Calculated properties

According to rev-vdW-DF2, C6H6 adsorbed on Mo(110) precovered with 10.7 O per nm² (1.12 nm² cell) (remark: the layer rearranges into a higher form than its reference, and a lower one may exist; the layer has a lower arrangement that the search missed) has a shortest C–Mo bond length between adsorbate and surface of 2.37 Å and a longest C–C bond in the adsorbed species of 1.46 Å.